DFT results

Formula; Symmetry; Functional; Result
VPt12Ga3; P4/mmm; r²SCAN; "Ga 4p electron count per atom (filled states) 2.1; barycentre of the filled part of the Ga 4p band referenced to the Fermi energy -5.02 eV"
monoclinic Ba2Fe2O5 (barium iron oxide); C2/c; r2SCAN+U; "Ba 5p electron count per atom (filled states) 5.9; occupied Ba 5p band centre relative to the VBM -10.88 eV; Fe 3d electron count per atom (filled states) 5.8; occupied Fe 3d band centre relative to the VBM -4.66 eV; O 2p electron count per atom (filled states) 5.3; occupied O 2p band centre relative to the VBM -1.99 eV"
tetragonal intermetallic LaCu3Zn; I4mm; r²SCAN; "Zn 3d electron count per atom (filled states) 10; barycentre of the filled part of the Zn 3d band referenced to the Fermi energy -7.45 eV"
K2PbThTe4; P2/m; r2SCAN+rVV10; "Th 5f electron count per atom (filled states) 0.6; occupied Th 5f band centre relative to the VBM -1.00 eV; Te 5s electron count per atom (filled states) 1.7; occupied Te 5s band centre relative to the VBM -10.06 eV; Te 5p electron count per atom (filled states) 4.7; occupied Te 5p band centre relative to the VBM -1.54 eV"
monoclinic C7H5NO3S; P21/c; r2SCAN+rVV10; "N 2p electron count per atom (filled states) 4.1; occupied N 2p band centre relative to the VBM -5.13 eV; S 3p electron count per atom (filled states) 1.7; occupied S 3p band centre relative to the VBM -7.06 eV"
monoclinic BiOsSe (bismuth osmium selenide); P21/c; r²SCAN; "Bi 6s electron count per atom (filled states) 1.8; occupied Bi 6s band centre relative to the VBM -10.97 eV; Bi 6p electron count per atom (filled states) 3.1; occupied Bi 6p band centre relative to the VBM -3.06 eV; Os 5d electron count per atom (filled states) 7.1; occupied Os 5d band centre relative to the VBM -2.32 eV"
tetragonal Sc2Mg2Cu2AuZn; P-4m2; r²SCAN; "Zn 3d electron count per atom (filled states) 10; barycentre of the filled part of the Zn 3d band referenced to the Fermi energy -7.40 eV"
monoclinic TiTeO3F2; P21/m; r2SCAN+rVV10; "Ti 3d electron count per atom (filled states) 1.9; occupied Ti 3d band centre relative to the VBM -3.58 eV; Te 5s electron count per atom (filled states) 1.4; occupied Te 5s band centre relative to the VBM -7.31 eV; Te 5p electron count per atom (filled states) 1.8; occupied Te 5p band centre relative to the VBM -3.98 eV"
tetragonal Ce2CdO2Se2; P42/nmc; r²SCAN; "Ce 5d electron count per atom (filled states) 1.3; occupied Ce 5d band centre relative to the VBM -5.16 eV; Ce 4f electron count per atom (filled states) 1.2; occupied Ce 4f band centre relative to the VBM -0.67 eV; Cd 4d electron count per atom (filled states) 10; occupied Cd 4d band centre relative to the VBM -9.98 eV"
Sr4InSi3; Pmm2; r²SCAN; "In 5s electron count per atom (filled states) 1.4; barycentre of the filled part of the In 5s band referenced to the Fermi energy -5.44 eV; In 5p electron count per atom (filled states) 2.8; barycentre of the filled part of the In 5p band referenced to the Fermi energy -1.69 eV; Si 3p electron count per atom (filled states) 3.6; barycentre of the filled part of the Si 3p band referenced to the Fermi energy -2.09 eV"
tetragonal intermetallic VRh5Zn4; P4/mmm; r²SCAN; "V 3d electron count per atom (filled states) 3.7; barycentre of the filled part of the V 3d band referenced to the Fermi energy -2.65 eV; Rh 4d electron count per atom (filled states) 8.6; barycentre of the filled part of the Rh 4d band referenced to the Fermi energy -2.42 eV; Zn 3d electron count per atom (filled states) 10; barycentre of the filled part of the Zn 3d band referenced to the Fermi energy -6.85 eV"
SrCa2Zn; Immm; r²SCAN; "Zn 3d electron count per atom (filled states) 10; barycentre of the filled part of the Zn 3d band referenced to the Fermi energy -7.12 eV"
Hf2ZrPd4P4; Pm; r²SCAN; "P 3p electron count per atom (filled states) 3.8; barycentre of the filled part of the P 3p band referenced to the Fermi energy -4.38 eV"
tetragonal intermetallic SrAu2In2; I4/mmm; r²SCAN; "Au 5d electron count per atom (filled states) 9.7; barycentre of the filled part of the Au 5d band referenced to the Fermi energy -4.77 eV; In 5s electron count per atom (filled states) 1.3; barycentre of the filled part of the In 5s band referenced to the Fermi energy -5.53 eV; In 5p electron count per atom (filled states) 2.3; barycentre of the filled part of the In 5p band referenced to the Fermi energy -3.16 eV"
cubic intermetallic Ba6Sr2Pt; Fm-3m; r²SCAN; "Ba 5p electron count per atom (filled states) 6.0; barycentre of the filled part of the Ba 5p band referenced to the Fermi energy -14.59 eV; Pt 5d electron count per atom (filled states) 9.5; barycentre of the filled part of the Pt 5d band referenced to the Fermi energy -3.25 eV"
Ta2V4Ge3C3; C2/c; r²SCAN; "Ta 5d electron count per atom (filled states) 4.0; barycentre of the filled part of the Ta 5d band referenced to the Fermi energy -3.89 eV; V 3d electron count per atom (filled states) 3.9; barycentre of the filled part of the V 3d band referenced to the Fermi energy -2.73 eV; Ge 4s electron count per atom (filled states) 1.4; barycentre of the filled part of the Ge 4s band referenced to the Fermi energy -9.25 eV"
orthorhombic intermetallic Ca2Pt2Au; Immm; r²SCAN; "Pt 5d electron count per atom (filled states) 9.4; barycentre of the filled part of the Pt 5d band referenced to the Fermi energy -3.04 eV; Au 5d electron count per atom (filled states) 9.8; barycentre of the filled part of the Au 5d band referenced to the Fermi energy -4.69 eV"
Pd6Ag2Sn; C2/m; r²SCAN; "Pd 4d electron count per atom (filled states) 9.4; barycentre of the filled part of the Pd 4d band referenced to the Fermi energy -2.44 eV; Ag 4d electron count per atom (filled states) 9.8; barycentre of the filled part of the Ag 4d band referenced to the Fermi energy -4.32 eV; Sn 5s electron count per atom (filled states) 1.3; barycentre of the filled part of the Sn 5s band referenced to the Fermi energy -8.12 eV"
Hf2MnAg; P4/mmm; r²SCAN; "Hf 5d electron count per atom (filled states) 3.1; barycentre of the filled part of the Hf 5d band referenced to the Fermi energy -2.29 eV; Mn 3d electron count per atom (filled states) 6.0; barycentre of the filled part of the Mn 3d band referenced to the Fermi energy -1.62 eV; Ag 4d electron count per atom (filled states) 9.7; barycentre of the filled part of the Ag 4d band referenced to the Fermi energy -5.53 eV"
tetragonal Ba2HgTe2F2; P-4m2; r2SCAN+rVV10; "Ba 5p electron count per atom (filled states) 6.0; occupied Ba 5p band centre relative to the VBM -12.64 eV; Hg 5d electron count per atom (filled states) 10; occupied Hg 5d band centre relative to the VBM -6.73 eV; Te 5s electron count per atom (filled states) 1.9; occupied Te 5s band centre relative to the VBM -10.38 eV"
monoclinic intermetallic Ni3PdCu; C2/m; r²SCAN; "Ni 3d electron count per atom (filled states) 8.8; barycentre of the filled part of the Ni 3d band referenced to the Fermi energy -2.09 eV; Pd 4d electron count per atom (filled states) 9.4; barycentre of the filled part of the Pd 4d band referenced to the Fermi energy -3.41 eV; Cu 3d electron count per atom (filled states) 9.8; barycentre of the filled part of the Cu 3d band referenced to the Fermi energy -2.73 eV"
orthorhombic intermetallic Y6GaAl5; Cmmm; r²SCAN; "Al 3p electron count per atom (filled states) 2.1; barycentre of the filled part of the Al 3p band referenced to the Fermi energy -2.28 eV"
trigonal Ba2Mg12Si7 (barium magnesium silicide); P-3; r²SCAN; "Ba 5p electron count per atom (filled states) 6.0; occupied Ba 5p band centre relative to the VBM -13.94 eV; Si 3p electron count per atom (filled states) 4.5; occupied Si 3p band centre relative to the VBM -2.26 eV"
monoclinic intermetallic BaPdAuBi2; P21/m; r2SCAN+rVV10; "Ba 5p electron count per atom (filled states) 6.0; barycentre of the filled part of the Ba 5p band referenced to the Fermi energy -13.84 eV; Pd 4d electron count per atom (filled states) 9.4; barycentre of the filled part of the Pd 4d band referenced to the Fermi energy -2.82 eV; Au 5d electron count per atom (filled states) 9.7; barycentre of the filled part of the Au 5d band referenced to the Fermi energy -4.71 eV"